IrWO4 [I41md, No. 109] | optB86b-vdW (remark: doubtful: it includes the strain energy of another functional's geometry) | alloy formation enthalpy from the P42/mnm parent compounds IrO2 and WO2: 14.63 meV atom⁻¹